formula  system  theory  remark  isotropic ¹⁷O hyperfine coupling [MHz]  principal ¹⁷O hyperfine value (smallest in size) [MHz]  principal ¹⁷O hyperfine value (middle in size) [MHz]  principal ¹⁷O hyperfine value (largest in size) [MHz]
amorphous Ga-Zn-O with Ga:Zn = 1:1  O atom (neighbours Ga at 1.84 Å (which has 3 O), Ga at 1.98 Å (5 O), Zn at 1.98 Å (4 O); 2.78 Å from the defect) at an O vacancy holding one H (charge 0; as H on metal; the missing O was bonded to 2 Ga and 1 Zn; nearest metals Ga at 1.6 Å, Ga at 2.0 Å, Zn at 2.2 Å, Ga at 3.3 Å and Ga at 3.5 Å)  DFT (r2SCAN)  not checked against measurements; a learned potential made the glass; it may ionize in a larger cell; this form is never the stable one in HSE06  -74.0  -62.0  -63.0  -99.0
amorphous In-Ga-O with In:Ga = 1:5  O atom (neighbours Ga at 1.83 Å (which has 4 O), Ga at 1.90 Å (5 O), Ga at 1.94 Å (5 O); H at 2.26 Å; 2.26 Å from the defect) at interstitial H (charge 0; as H on metal; nearest metals Ga at 2.1 Å, Ga at 2.1 Å, Ga at 2.6 Å, Ga at 3.0 Å and Ga at 3.1 Å)  DFT (r2SCAN)  a learned potential made the glass; this form is never the stable one in HSE06  -28.2  -14.0  -14.6  -55.9
a-Ga2O3  O atom (neighbours Ga at 1.78 Å (which has 3 O), Ga at 1.92 Å (5 O), Ga at 1.94 Å (5 O); 3.02 Å from the defect) at an O vacancy holding one H (charge 0; as H on metal; the missing O was bonded to 3 Ga; nearest metals Ga at 1.1 Å, Ga at 1.8 Å, Ga at 3.0 Å, Ga at 3.5 Å and Ga at 3.7 Å)  HSE06 on r2SCAN geometries  not checked against measurements; a learned potential made the glass; this form is never the stable one in HSE06  -43.0  -29.6  -29.7  -69.6
amorphous In-Ga-O with In:Ga = 1:2  O atom (neighbours Ga at 1.81 Å (which has 4 O), In at 2.05 Å (6 O), In at 2.09 Å (3 O); 3.72 Å from the defect) at an O vacancy holding one H (charge 0; as H on metal; the missing O was bonded to 2 In and 1 Ga; nearest metals Ga at 1.8 Å, In at 2.2 Å, In at 2.3 Å, Ga at 3.0 Å and Ga at 3.4 Å)  LAK on r2SCAN geometries  not checked against measurements; a learned potential made the glass; this form is never the stable one in HSE06  -72.0  -58.0  -59.0  -98.0
low-density a-InGaZnO4 (ρ = 5.24 g/cm³)  O atom (neighbours Ga at 1.88 Å (which has 5 O), Zn at 1.88 Å (3 O), In at 2.13 Å (5 O); 2.53 Å from the defect) at an O vacancy holding two H (charge +1; as two H on metals; the missing O was bonded to 2 Ga and 2 Zn; nearest metals Ga at 1.8 Å, Zn at 2.1 Å, Ga at 2.7 Å, Zn at 3.0 Å and Zn at 3.6 Å)  LAK on r2SCAN geometries  a learned potential made the glass; the structure isn't a minimum in HSE06; this form is never the stable one in HSE06  -44.0  -14.0  -15.0  -102
amorphous In-Zn oxide (In:Zn = 1:3)  O atom (neighbours Zn at 1.84 Å (which has 3 O), Zn at 2.00 Å (4 O), Zn at 2.04 Å (4 O), Zn at 2.06 Å (4 O); 2.66 Å from the defect) at an O vacancy holding two H (charge +1; as two H on metals; the missing O was bonded to 4 Zn; nearest metals Zn at 1.7 Å, Zn at 2.0 Å, Zn at 2.5 Å, Zn at 3.2 Å and Zn at 3.5 Å)  DFT (r2SCAN)  a learned potential made the glass; the structure isn't a minimum in HSE06; this form is never the stable one in HSE06  -18.4  -5.9  -6.1  -43.0
amorphous Ga-Zn-O with Ga:Zn = 5:1  O atom (neighbours Ga at 1.88 Å (which has 4 O), Ga at 1.88 Å (4 O), Ga at 1.92 Å (3 O); 2.96 Å from the defect) at an O vacancy holding one H (charge 0; as H on metal; the missing O was bonded to 2 Ga and 1 Zn; nearest metals Ga at 1.6 Å, Ga at 1.8 Å, Zn at 2.2 Å, Ga at 2.9 Å and Ga at 3.1 Å)  HSE06 on r2SCAN geometries  not checked against measurements; a learned potential made the glass; it may ionize in a larger cell; this form is never the stable one in HSE06  -61.7  -49.5  -49.9  -85.7
amorphous indium gallium zinc oxide with an atomic ratio of In:Ga:Zn = 3:2:1  O atom (neighbours Ga at 1.80 Å (which has 3 O), In at 2.13 Å (6 O), In at 2.61 Å (6 O); 3.09 Å from the defect) at an O vacancy (charge +1; the missing O was bonded to 2 In and 2 Ga; nearest metals Ga at 1.8 Å, Ga at 1.9 Å, In at 2.2 Å, In at 2.4 Å and Ga at 3.5 Å)  DFT (r2SCAN)  not checked against measurements; a learned potential made the glass; this form is never the stable one in HSE06  -48.2  -34.4  -34.7  -75.6
amorphous In-Ga-Zn oxide (In:Ga:Zn = 1:3:6)  O atom (neighbours Ga at 1.90 Å (which has 3 O), Zn at 1.96 Å (3 O), Zn at 2.02 Å (4 O), In at 2.31 Å (6 O); 2.3 Å from the defect) at an O vacancy holding one H (charge 0; as H on metal; the missing O was bonded to 2 In, 1 Ga and 1 Zn; nearest metals In at 1.9 Å, Zn at 2.0 Å, Ga at 2.6 Å, In at 2.6 Å and Zn at 3.0 Å)  DFT (r2SCAN)  not checked against measurements; a learned potential made the glass; this form is never the stable one in HSE06  -56.7  -45.2  -45.3  -79.6
amorphous In-Ga oxide (In:Ga = 3:1)  O atom (neighbours Ga at 2.02 Å (which has 4 O), In at 2.16 Å (5 O), In at 2.22 Å (5 O), In at 2.26 Å (5 O); 2.65 Å from the defect) at an O vacancy (charge +1; the missing O was bonded to 4 In; nearest metals In at 2.2 Å, In at 2.3 Å, In at 2.3 Å, In at 2.4 Å and In at 3.6 Å)  DFT (r2SCAN)  not checked against measurements; a learned potential made the glass; it may ionize in a larger cell; this form is never the stable one in HSE06  -63.5  -56.2  -57.0  -77.5
amorphous In-Zn-O with In:Zn = 2:1  O atom (neighbours In at 2.07 Å (which has 5 O), In at 2.07 Å (4 O), In at 2.25 Å (5 O); 2.17 Å from the defect) at an O vacancy holding one H (charge 0; as H on metal; the missing O was bonded to 4 In; nearest metals In at 2.0 Å, In at 2.2 Å, In at 2.2 Å, In at 2.7 Å and Zn at 3.6 Å)  HSE06 on r2SCAN geometries  not checked against measurements; a learned potential made the glass; it may ionize in a larger cell; this form is never the stable one in HSE06  -63.0  -48.5  -49.0  -91.5
amorphous Ga-Zn-O with Ga:Zn = 1:5  O atom (neighbours Ga at 1.83 Å (which has 4 O), Zn at 1.91 Å (2 O), Zn at 1.95 Å (4 O); 3.79 Å from the defect) at an O vacancy holding one H (charge 0; as H on metal; the missing O was bonded to 4 Zn; nearest metals Zn at 1.7 Å, Zn at 2.1 Å, Zn at 2.2 Å, Zn at 2.7 Å and Ga at 3.2 Å)  HSE06 on r2SCAN geometries  not checked against measurements; a learned potential made the glass; it may ionize in a larger cell; this form is never the stable one in HSE06  -73.6  -67.6  -68.3  -85.0